| compound | symmetry | lab value | functional | result |
|---|---|---|---|---|
| NbSeS | P63mc | - | optB86b-vdW | crystal density 5.57 g cm⁻³; D(EF) 0.96 per eV per atom |
| Ba3ZnON2 | P4/mmm | - | DFT-r2SCAN | crystal density 5.60 g cm⁻³; E_hull (compound itself excluded from the hull) 9 meV atom⁻¹; cohesive energy 4.07 eV/atom |
| ThAsSe | P4/nmm | - | r²SCAN+rVV10 | crystal density 8.86 g cm⁻³; E_hull (compound itself excluded from the hull) 7 meV atom⁻¹; cohesive energy 5.70 eV/atom; D(EF) 0.33 per eV per atom |
| CsTaS3 | Pnma | - | r²SCAN+rVV10 | crystal density 4.73 g cm⁻³; E_hull (compound itself excluded from the hull) -49 meV atom⁻¹; cohesive energy 5.04 eV/atom |
| TiTa2WIr4 | P4/mmm | - | DFT-PBE | crystal density 18.13 g cm⁻³; E_hull (compound itself excluded from the hull) 68 meV atom⁻¹; cohesive energy 7.95 eV/atom; D(EF) 0.84 per eV per atom |
| Co2RhPt | P4/mmm | - | DFT-r2SCAN | crystal density 13.23 g cm⁻³; E_hull (compound itself excluded from the hull) 20 meV atom⁻¹; cohesive energy 5.22 eV/atom; D(EF) 0.75 per eV per atom |
| TiO(OH)2·H2O | Cm | - | r²SCAN+rVV10 | crystal density 2.20 g cm⁻³; E_hull (compound itself excluded from the hull) 62 meV atom⁻¹; cohesive energy 4.63 eV/atom |
| Li2O | P4/n | Li2O (Fm-3m): density = 2013 kg/m³, or 2.013 g/cm³ (298 K), cohesive energy = 3.99 eV per atom (atomization enthalpy at 298 K, from measured heats, thermochemical cycle) | DFT-r2SCAN | crystal density 2.01 g cm⁻³; E_hull (compound itself excluded from the hull) 63 meV atom⁻¹; cohesive energy 3.92 eV/atom |
| Rb2LiFeCl6 | P4/mbm | - | r²SCAN+U+rVV10 | crystal density 3.04 g cm⁻³; E_hull (compound itself excluded from the hull) 27 meV atom⁻¹ |
| Rb2MnSe2 | Ibam | - | r²SCAN+rVV10 | crystal density 3.96 g cm⁻³; E_hull (compound itself excluded from the hull) -36 meV atom⁻¹; cohesive energy 3.39 eV/atom |
| Pa5Bi3 | P6_3/mcm | - | r²SCAN+rVV10 | crystal density 13.24 g cm⁻³; E_hull (compound itself excluded from the hull) 179 meV atom⁻¹; cohesive energy 5.30 eV/atom; D(EF) 1.20 per eV per atom |
| Ca13Ni2Sn2 | Immm | - | DFT-r2SCAN | crystal density 2.61 g cm⁻³; cohesive energy 2.74 eV/atom; D(EF) 0.558 per eV per atom |